Computed values

| Crystal | System | Functional | Shortest adsorbate-to-substrate Cl–Ni bond distance [Å] | Shortest adsorbate-to-substrate Si–Ni bond distance [Å] | Shortest adsorbate-to-substrate H–Ni bond distance [Å] | Adsorbate Cl–Si bond length [Å] | Adsorbate Si–H bond length [Å] |
|---|---|---|---|---|---|---|---|
| SiHCl2* on NiSi2(111) (Si-terminated) with 15.6 Ni per nm² pre-adsorbed | A = 1.15 nm² | rev-vdW-DF2 | 2.35 | 2.26 | 1.62 | 2.17 | 1.66 |